{"formula": "Ca3Cu4Ga4", "sg": "I-42m", "xc": "DFT (PBEsol)", "density of states within about 0.4 eV of the Fermi level [states/eV per atom]": 0.464}
{"formula": "Y2CuO4", "sg": "Cmce", "case": "Lu substituting for Y, 1 in 8", "xc": "DFT (PBEsol)", "substitution energy [eV]": 0.20}
{"formula": "Al2O3", "sg": "Pbcn", "case": "Se replacing Al, 1 out of 16", "xc": "DFT (PBEsol)", "substitution energy [eV]": 9.16}
{"formula": "BaVNiAs2", "sg": "I-4m2", "xc": "HSE06 hybrid DFT", "remark": "doubtful", "magnetic moment [μB per atom]": 0.20}